Computed values

| crystal | case | functional | remark | result |
|---|---|---|---|---|
| bare TiN(100) | S atom (bonded to 3 O and C) of intact adsorbed MeSO3H, coverage 0.86 per nm² | r2SCAN+rVV10 | at best metastable, as a reacted form is lower | S-O bond length (min) 1.43 Å; maximum bond distance r_max(S–O) 1.63 Å; S–C bond length 1.75 Å; height above the topmost non-hydrogen atom of the adsorbate-free surface 3.1 Å |
| bare Ru(0001) | S atom (bonded to 3 O and C) of intact adsorbed MeSO3H, coverage 0.99 per nm² | r2SCAN+rVV10 | at best metastable, as a reacted form is lower | S-O bond length (min) 1.45 Å; maximum bond distance r_max(S–O) 1.56 Å; S–C bond length 1.75 Å; height above the topmost non-hydrogen atom of the adsorbate-free surface 2.9 Å |
| clean Rh(111) | S atom (bonded to 2 O, and to 2 Rh of the surface) of intact adsorbed SO2, surface concentration Γ = 1.01 nm⁻² | r2SCAN+rVV10 | - | S-O bond length (min) 1.45 Å; maximum bond distance r_max(S–O) 1.53 Å; d_min(S_ads–Rh_surf) 2.22 Å; distance from S to the farthest surface Rh atom bonded to it 2.23 Å; height above the topmost non-hydrogen atom of the adsorbate-free surface 1.8 Å |
| bixbyite-phase In2O3(111) after hydroxylation, with 3.4 OH/nm² in bridging positions | S atom (in CH3O3S; bonded to 3 O and C) of the adsorbed product of the step OH* + MeSO3H → O3SMe* + H2O, surface concentration Γ = 0.56 nm⁻² | r2SCAN+rVV10 | the product may have lower forms | S-O bond length (min) 1.46 Å; maximum bond distance r_max(S–O) 1.47 Å; S–C bond length 1.76 Å; height above the topmost non-hydrogen atom of the adsorbate-free surface 1.1 Å |